First-principles data

MgVRhIr (F-43m) by r²SCAN -> DOS at E$_{F}$ 0.89 per eV per atom